| compound | case | theory | remark | tr(ε∞)/3 |
|---|---|---|---|---|
| La-substituted m-phase HfO2 (P21/c) with a La cation fraction of 6.25% and a compensating O-vacancy fraction of 1.56% | zero stress, one Hf30La2O63 special quasirandom structure (SQS) | r2SCAN+rVV10 | not checked against measurements | 4.58 |
| polar orthorhombic HfO2 (space group Pca2_1) with 12.5% of the cations replaced by La and 6.25% by W | zero stress, one Hf26La4W2O64 special quasirandom structure (SQS) | DFT (LDA) | not checked against measurements | 5.29 |
| t-Hf0.5Zr0.5O2 (P42/nmc) | in-plane cell vectors of the polar phase's (001) plane scaled by -3% biaxial strain, own orientation of lowest energy, one special quasi-random Hf16Zr16O64 cell | r2SCAN+rVV10 | not checked against measurements | 4.93 |
| tetragonal (P42/nmc) HfO2 with uncompensated O vacancies on 3.12% of the O sites | pseudomorphic to the polar phase's (111) plane biaxially strained by +2%, adopting its own minimum-energy orientation, Hf32O62 cell | DFT (LDA) | not checked against measurements; the tetragonal cell is distorted, and is tetragonal only on average | 5.60 |
| t-ZrO2 (P42/nmc) | on a (101) polar-phase template at +1% epitaxial strain, each phase in its own minimum-energy orientation | r2SCAN+rVV10 | not checked against measurements | 5.09 |
| germanium-doped tetragonal-phase ZrO2 (P42/nmc), doping level 6.25% of cation sites | in-plane cell vectors of the polar phase's (111) plane scaled by +2% biaxial strain, own orientation of lowest energy, one special quasi-random Zr30Ge2O64 cell | DFT (r2SCAN) | not checked against measurements; the tetragonal cell is distorted, and is tetragonal only on average | 4.95 |
| Si-doped tetragonal HfO2 (P42/nmc, 12.5% cation substitution) with dopants sequentially filling adjacent cation planes perpendicular to the a axis of the polar phase | Hf28Si4O64 cell at its equilibrium lattice parameters | DFT (r2SCAN) | not checked against measurements; the tetragonal cell is distorted, and is tetragonal only on average | 4.51 |
| tetragonal (P42/nmc) ZrO2:Lu with Lu at a cation-site fraction of 6.25% and compensating V_O at an O-site fraction of 1.56% | in-plane cell vectors of the polar phase's (111) plane scaled by +2% biaxial strain, own orientation of lowest energy, one special quasi-random Zr30Lu2O63 cell | DFT (LDA) | not checked against measurements | 5.46 |
| Gd,Sc-codoped polar orthorhombic (Pca2_1) HfO2 with Gd on 6.25% and Sc on 6.25% of the cation sites and compensating vacancies on 3.12% of the O sites | zero stress, one Hf28Gd2Sc2O62 special quasirandom structure (SQS) | DFT-PBEsol | not checked against measurements | 5.04 |
| Al,Ge-codoped m-ZrO2 (P21/c), 12.5% Al and 6.25% Ge per cation site, compensating V_O on 3.12% of O sites | zero stress, one Zr26Al4Ge2O62 special quasirandom structure (SQS) | DFT-PBEsol | not checked against measurements | 4.98 |
| monoclinic Hf0.5Zr0.5O2, space group P21/c, with Ga on 12.5% and Nb on 12.5% of cation sites | zero stress, one Hf12Zr12Ga4Nb4O64 special quasirandom structure (SQS) | DFT (r2SCAN) | not checked against measurements | 4.85 |
| ZrO2 with the monoclinic P21/c structure and 3.12% cationic substitution by Si | zero stress, one Zr31SiO64 special quasirandom structure (SQS) | DFT (LDA) | not checked against measurements | 5.25 |
| tetragonal (P42/nmc) ZrO2:Ga with Ga at a cation-site fraction of 12.5% and compensating V_O at an O-site fraction of 3.12% | in-plane cell vectors of the polar phase's (111) plane scaled by +2% biaxial strain, own orientation of lowest energy, one special quasi-random Zr28Ga4O62 cell | r2SCAN+rVV10 | not checked against measurements; the tetragonal cell is distorted, and is tetragonal only on average | 4.88 |
| tetragonal (P42/nmc) ZrO2 with uncompensated O vacancies on 6.25% of the O sites | Zr32O60 cell at its equilibrium lattice parameters | r2SCAN+rVV10 | not checked against measurements | 6.27 |
| polar orthorhombic ZrO2 (space group Pca2_1) with 3.12% of the cations replaced by Ca and 6.25% by Ta | zero stress, one Zr29Ta2CaO64 special quasirandom structure (SQS) | DFT (r2SCAN) | not checked against measurements | 5.04 |
| tetragonal (P42/nmc) ZrO2:La with La at a cation-site fraction of 12.5% and compensating V_O at an O-site fraction of 3.12% | in-plane cell vectors of the polar phase's (001) plane scaled by -2% biaxial strain, own orientation of lowest energy, one special quasi-random Zr28La4O62 cell | DFT-PBEsol | not checked against measurements; the tetragonal cell is distorted, and is tetragonal only on average | 5.46 |
| Gd/Nb co-doped tetragonal ZrO2 (P42/nmc) with 12.5% Gd and 12.5% Nb on the cation sites | zero stress, one Zr24Gd4Nb4O64 special quasirandom structure (SQS) | DFT-PBEsol | not checked against measurements | 5.58 |
| tetragonal (P42/nmc) ZrO2:Ag with Ag at a cation-site fraction of 6.25% and compensating V_O at an O-site fraction of 4.69% | zero stress, one Zr30Ag2O61 special quasirandom structure (SQS) | DFT-PBEsol | not checked against measurements | 5.54 |
| polar orthorhombic Hf0.5Zr0.5O2 (space group Pca2_1) with 12.5% of the cations replaced by Y and 6.25% by W | zero stress, one Hf13Zr13Y4W2O64 special quasirandom structure (SQS) | hybrid DFT (HSE06) | not checked against measurements | 4.53 |
| polar Pca2₁ HfO2 containing Al on 12.5% of cation sites together with compensating O-site vacancies on 3.12% of O sites | zero stress, one Hf28Al4O62 special quasirandom structure (SQS) | DFT (r2SCAN) | not checked against measurements; a more distorted form of the stress-free polar phase is lower | 4.46 |
| polar orthorhombic (Pca21) HfO2 with La on 3.12% of the cation sites, Sc on 3.12% of the cation sites and compensating vacancies on 1.56% of the O sites | stress-free, one quasi-random Hf30LaScO63 cell | r2SCAN+rVV10 | not checked against measurements | 4.72 |
| tetragonal (P42/nmc) ZrO2:Gd with Gd at a cation-site fraction of 18.8% and compensating V_O at an O-site fraction of 4.69% | zero stress, one Zr26Gd6O61 special quasirandom structure (SQS) | r2SCAN+rVV10 | not checked against measurements; the tetragonal cell is distorted, and is tetragonal only on average; nearer to cubic than to tetragonal | 4.91 |
| monoclinic Hf0.5Zr0.5O2, space group P21/c, with Lu on 3.12% and Ta on 3.12% of cation sites | zero stress, one Hf15Zr15LuTaO64 special quasirandom structure (SQS) | DFT (LDA) | not checked against measurements | 5.16 |
| tetragonal (P42/nmc) ZrO2:Ba with Ba at a cation-site fraction of 3.12% and compensating V_O at an O-site fraction of 1.56% | in-plane cell vectors of the polar phase's (001) plane scaled by -3% biaxial strain, own orientation of lowest energy, one special quasi-random Zr31BaO63 cell | DFT-PBEsol | not checked against measurements | 5.53 |
| titanium-doped tetragonal-phase Hf0.5Zr0.5O2 (P42/nmc), doping level 9.38% of cation sites | zero stress, one Zr15Hf14Ti3O64 special quasirandom structure (SQS) | r2SCAN+rVV10 | not checked against measurements; the tetragonal cell is distorted, and is tetragonal only on average | 5.01 |
| tetragonal (P42/nmc) ZrO2:Y with Y at a cation-site fraction of 6.25% and compensating V_O at an O-site fraction of 1.56% | in-plane cell vectors of the polar phase's (111) plane scaled by +3% biaxial strain, own orientation of lowest energy, one special quasi-random Zr30Y2O63 cell | DFT (LDA) | not checked against measurements; the tetragonal cell is distorted, and is tetragonal only on average | 5.37 |
| Y,Si-codoped polar orthorhombic (Pca2_1) HfO2 with Y on 12.5% and Si on 6.25% of the cation sites and compensating vacancies on 3.12% of the O sites | zero stress, one Hf26Y4Si2O62 special quasirandom structure (SQS) | DFT-PBEsol | not checked against measurements; the polar phase is strongly distorted | 4.84 |
| tetragonal (P42/nmc) HfO2:Y with Y at a cation-site fraction of 12.5% and compensating V_O at an O-site fraction of 3.12% | in-plane cell vectors of the polar phase's (111) plane scaled by +2% biaxial strain, own orientation of lowest energy, one special quasi-random Hf28Y4O62 cell | DFT-PBEsol | not checked against measurements; the tetragonal cell is distorted, and is tetragonal only on average | 4.99 |